According to DFT-PBE, scandium indium nitride (ScInN2) [P4/mmm, no. 123] (uniaxially strained by +1.2% along [110]) has an elastic strain energy of 1.142 meV per atom and a uniaxial stress σ (positive in tension) of 2.672 GPa. According to DFT-PBEsol, Ge3SiO8 [C2/m, no. 12] (uniaxially strained by +2.25% along [100]) has a maximum first-shell bond length around oxygen of 1.941 Å and an average Poisson strain of -0.700 %. According to DFT-PBEsol, L21 VMn2Al (remark: doubtful) has a θ_D from elastic constants of 594.3 K. According to rev-vdW-DF2, a 2D slab of TiGePTe2 has a mean density of states in a window of roughly ±0.2 eV centred on E_F of 0.408 states/eV per atom. At the DFT-PBEsol level, zinc-blende SnGe (-3% isotropic strain within the (001) plane) shows a mean density of states in a window of roughly ±0.2 eV centred on E_F of 0.045 states/eV per atom, an elastic strain energy of 15.32 meV per atom and a direction-averaged in-plane stress σ_ip (positive for tension) of -2.872 GPa. According to SCAN, molybdenum aluminum boride (Mo2AlB2) [Cmmm, no. 65] (constrained to the Mn2AlB2 lattice) has a mean density of states in a window of roughly ±0.2 eV centred on E_F of 0.294 states/eV per atom. According to MACE-MPA-0 (machine-learned potential), the Hf-Zr-Sn compound Hf4Zr3Sn [Pmm2, no. 25] has a formation energy from the elements of -0.10 eV per atom. At the DFT-PBEsol level, AlBNAs [Pmm2, no. 25] (at p = 8 GPa) shows a maximum first-shell bond length around nitrogen of 1.554 Å and a change in cell volume of -5.208 %. At the r2SCAN+rVV10 level, L12 Ni3Pd [Pm-3m, no. 221] shows a mean density of states in a window of roughly ±0.2 eV centred on E_F of 1.230 states/eV per atom, a spin polarisation of the electronic states near the Fermi level of -80.71 % and a largest on-site spin moment of 0.792 Bohr magnetons. At the revPBE level, the Na-Bi compound NaBi [P4/mmm, no. 123] (at p = 1 GPa) shows a wavenumber of the lowest-lying optical phonon at the Brillouin zone centre (negative if imaginary) of 102.0 1/cm. According to DFT-PBE, zirconium niobium nitride (ZrNb7N8) [C2/m, no. 12] (+2% isotropic strain within the (010) plane) has a cell volume per atom of 11.2 A^3/atom. At the TPSS level, GeSi3C3Sn [Pm] (remark: doubtful: it includes the strain energy of another functional's geometry) shows a formation energy from the elements of 0.25 eV per atom. According to DFT-PBE, Al2NP [P-4m2] (+0.8% biaxial strain in the (110) plane) has a wavenumber of the lowest-lying optical phonon at the Brillouin zone centre (negative if imaginary) of 208.5 1/cm. At the DFT-PBE level, SrTl [Pm-3m] (+2.4% biaxial strain in the (001) plane, other dimensions held) (remark: without LO-TO splitting) shows an ω_max(Γ) of 79 1/cm. At the hybrid DFT (HSE06) level, SnSiC2 [P-4m2, no. 115] shows a calculated band-gap energy of 1.99 eV. At the DFT (r2SCAN) level, sodium nickel tin oxide (NaNiSnO4) [Pmc2_1, no. 26] shows a net magnetization of 0.14 μ_B/atom.